DFT results

- ordered WS1.5Te0.5 (space group Pmc21): DFT-LDA harmonic mean of the directional hole effective masses 0.836 m₀